Compound	Symmetry	Theory	Result
La2RhTe	R-3m	HSE06	lowest zone-center optical phonon frequency (negative if imaginary) 69.76 cm⁻¹
ordered Cd₀.₂₅Zn₀.₇₅S₀.₂₅Se₀.₇₅	#156	r2SCAN	static relative permittivity 9.5